Computed values

Task: estimate the PET-MAD, harmonic (on a structure that the potential relaxed and DFT didn't) result for LaAlSi3O9 in P-6c2.
Answer: lowest zone-center optical phonon frequency (MLIP, imaginary shown as negative) 79 1/cm, highest Γ-point phonon frequency without LO-TO splitting (machine-learning potential) 1102 1/cm, MLIP-predicted frequency of the softest cell-doubling mode (negative for an unstable mode) 35 1/cm, largest imaginary phonon frequency from a machine-learning potential (given as negative, 0 if none) 0 1/cm, MLIP maximum phonon frequency 1125 1/cm and average phonon frequency from a machine-learning interatomic potential 490 1/cm

Q: What does a learned potential, harmonic, on a structure that the potential relaxed and DFT didn't give for Ca3PN in Pnma?
A: The lowest zone-center optical phonon frequency (MLIP, imaginary shown as negative) is 75 1/cm, the highest Γ-point phonon frequency without LO-TO splitting (machine-learning potential) is 508 1/cm, the MLIP-predicted frequency of the softest cell-doubling mode (negative for an unstable mode) is 59 1/cm, the largest imaginary phonon frequency from a machine-learning potential (given as negative, 0 if none) is 0 1/cm, the MLIP maximum phonon frequency is 514 1/cm and the average phonon frequency from a machine-learning interatomic potential is 237 1/cm.

Task: estimate the a learned potential, harmonic, on a structure that the potential relaxed and DFT didn't result for rhombohedral indium aluminum oxide InAlO3 in R3m, #160.
Answer: lowest zone-center optical phonon frequency (MLIP, imaginary shown as negative) 191 1/cm, highest Γ-point phonon frequency without LO-TO splitting (machine-learning potential) 686 1/cm, MLIP-predicted frequency of the softest cell-doubling mode (negative for an unstable mode) 94 1/cm, largest imaginary phonon frequency from a machine-learning potential (given as negative, 0 if none) 0 1/cm, MLIP maximum phonon frequency 789 1/cm and average phonon frequency from a machine-learning interatomic potential 420 1/cm

Q: What does a learned potential, harmonic, on a structure that the potential relaxed and DFT didn't give for monoclinic sodium lutetium oxide NaLuO2 in C2/m, #12?
A: The lowest zone-center optical phonon frequency (MLIP, imaginary shown as negative) is 77 1/cm, the highest Γ-point phonon frequency without LO-TO splitting (machine-learning potential) is 601 1/cm, the MLIP-predicted frequency of the softest cell-doubling mode (negative for an unstable mode) is 45 1/cm, the largest imaginary phonon frequency from a machine-learning potential (given as negative, 0 if none) is 0 1/cm, the MLIP maximum phonon frequency is 603 1/cm and the average phonon frequency from a machine-learning interatomic potential is 293 1/cm.